## the gas-phase protolysis BCl3 + PH3 → BCl2PH2 + HCl
CCSD(T)//ωB97X-D3(BJ) results
remark: the same calculation in ωB97M-V missed its lab check on activation energies
activation enthalpy at 298 K (from separated reactants, singlet path): 138.7 kJ/mol

## amorphous SiO2 with 4.1 OH per nm², band of the Si-O stretch of O bonded to Ru and Si (the higher in wavenumber of 2 such; one mode per cell) at the reacting site after the step O-H* + O-Ru(EtCp)* → (O)2Ru* + EtCpH (earlier: Ru(EtCp)(dmpd) binds at O-H and loses dmpd as Hdmpd; dmpd = 2,4-dimethylpentadienyl), 1.5 nm² cell
rev-vdW-DF2 results
remark: one small patch, and a learned potential made the glass; the product may have lower forms
mean length of the stretching bonds: 1.617 Å

## an SnS-type monolayer of Ge2SSe (Ge and S above, Ge and Se below), uniform polarization reversal at fixed lattice, s is the path length over all atoms
r2SCAN+rVV10 results
remark: not checked against measurements
polar displacement of the metals along the armchair axis at s = 1.67 Å: -0.42 Å
polar displacement of the metals along the armchair axis at s = 1.95 Å: -0.57 Å
polar displacement of the metals along the armchair axis at s = 2.15 Å: -0.65 Å

## CdTe [F$\bar{4}$3m, No. 216], [100] compression with full transverse and shear relaxation
RPBE results
true compressive stress (at 24% compressive strain): 2.88 GPa
true compressive stress (at 26% compressive strain): 3.04 GPa
true compressive stress (at 28% compressive strain): 3.23 GPa